Simulation summary

SrLaCuS3 [Pnma] was studied in r²SCAN, where its effective electron mass in the b direction equals 0.55 m_e, its electron effective mass me* along the a direction equals 1.3 m_e and its me*[001] equals 2.2 m_e. Within r²SCAN, NiPd2Sb2 [#72] is found to have a number of 5p electrons per antimony atom in filled states of 3.3 and a normalized first moment of the occupied Sb 5p projected density of states about EF of -3.85 eV. Ce2AcPt4 [#71] was studied in r²SCAN, where its ΔHf equals -1.21 eV/atom. LaGa2Al [#40] was studied in r²SCAN, where its worst-axis resistivity scaling figure of merit ρ0 × λ equals 38.5 ×10⁻¹⁶ Ω m². Within HSE, CaNbF6 [#12] is found to have a magnitude of the largest Nb magnetic moment within atomic spheres of 0.50 Bohr magnetons. Na2PaPuTe4 [#10] was studied in r2SCAN+rVV10, where its magnetic moment on the protactinium atom equals 1.34 Bohr magnetons and its magnetic moment on the plutonium atom equals 5.24 Bohr magnetons. Ga3Al8 [#12] was studied in r²SCAN, where its stiffness matrix element C11 equals 112 GPa, its stiffness matrix element C12 equals 65.0 GPa, its stiffness matrix element C13 equals 62.4 GPa, its stiffness matrix element C22 equals 122 GPa, its stiffness matrix element C23 equals 68.3 GPa and its stiffness matrix element C33 equals 118 GPa. Within r2SCAN+rVV10, C12H8AgF6N6P [#2] is found to have a principal EFG component Vzz at the Ag site of 18.0 ×10²¹ V/m², an Ag quadrupolar asymmetry parameter ηQ of 0.95, a principal EFG component Vzz at the P site of -0.31 ×10²¹ V/m² and a P quadrupolar asymmetry parameter ηQ of 0.09. Within r2SCAN+rVV10 shifted to the HSE06 gap, C14H18F4I2N2S2 [#2] is found to have an optical absorption edge at 1 μm⁻¹ (direct transitions only) of 4.31 eV, a calculated absorption onset relative to the band gap of 0.08 eV, an optical absorption edge at 10 μm⁻¹ (direct transitions only) of 4.92 eV, a direct absorption coefficient at 589 nm of 0.00 per μm and a theoretical maximum power conversion efficiency of a 0.5 μm thick solar cell from direct absorption of 0.0 %. FeSi4As4 [#1] was studied in r²SCAN, where its stiffness matrix element C24 equals 26.4 GPa, its stiffness matrix element C25 equals -9.9 GPa, its stiffness matrix element C26 equals -5.2 GPa, its stiffness matrix element C34 equals -12.2 GPa, its stiffness matrix element C35 equals 7.5 GPa and its stiffness matrix element C36 equals 1.4 GPa. Within r²SCAN, Hf3C2P [P63/mmc] is found to have an imaginary part of the interband dielectric function at 0.5 eV of 8.7, an imaginary part of the interband dielectric function at 0.75 eV of 6.2, an imaginary part of the interband dielectric function at 1 eV of 6.1, an imaginary part of the interband dielectric function at 1.25 eV of 8.0, an imaginary part of the interband dielectric function at 1.5 eV of 14 and an imaginary part of the interband dielectric function at 2 eV of 19. LaIn2SnTe4 [#10] was studied in r2SCAN+rVV10, where its normalized first moment of the occupied Te 5p projected density of states about EF equals -2.63 eV. Within r2SCAN+rVV10, HfHSeI [#160] is found to have a conduction-band effective mass of 0.80 m_e. Ag4GaSn [#74] was studied in r²SCAN, where its hyperbolic spectral bandwidth Δ(ħω) equals 0.00 eV and its average interband ε₂ between 800 and 2500 nm equals 50. C16H16 [#118] was studied in r2SCAN+rVV10, where its shear modulus equals 4.0 GPa, its Young's modulus (Y) equals 10.9 GPa, its Poisson's ratio (μ) equals 0.37, its mass density equals 1.32 g/cc, its bulk modulus of elasticity equals 13.7 GPa and its universal elastic anisotropy index equals 14. Within r²SCAN, Sc6BiP2Se3 [#12] is found to have a Fermi-level density of states g(EF) in the presence of SOC of 0.38 per eV per atom.